DFT results

With r2SCAN, we obtain for monoclinic Ca2YRuO6 in C2/m, #12 (in the Ca2ScRuO6 lattice) a largest spin moment on one atom of 2.079 μB.
With HSE06, we obtain for monoclinic ordered MnSi0.5Ge0.5 in P21, #4 a largest spin moment on one atom of 2.777 μB.
With N12, we obtain for cubic Mn2CoAl in F-43m, #216 ((110) biaxial strain, ε = -0.75%) (remark: doubtful) a largest spin moment on one atom of 2.089 μB, an energy relative to the unstrained cell of 1.872 meV/atom and a mean in-plane stress, positive in tension of -3.431 GPa.
With HISS, we obtain for ZrVS3Se in Pm (+0.75% uniaxial strain along [010]) (remark: doubtful: the run may have ended in a false, metastable or unconverged electronic or spin state) a largest spin moment on one atom of 1.718 μB.
Calculations on BaCaRuBO6 in F-43m with r²SCAN+SOC (remark: not the ground state) yield a largest spin moment on one atom of 1.811 μB and a largest orbital moment on one atom, in size of 0.028 μB.
Calculations on monoclinic Cs2CaMn2Te4 in C2/m, #12 with r2SCAN yield a largest spin moment on one atom of 4.311 μB.
Calculations on rhombohedral CdNiC2O6 in R-3, #148 with BEEF-vdW yield a largest spin moment on one atom of 1.611 μB.
With HSE12, we obtain for monoclinic Cs2NiRhS4 in P2/c, #13 (-3% uniaxial strain parallel to [010]) a largest spin moment on one atom of 1.404 μB.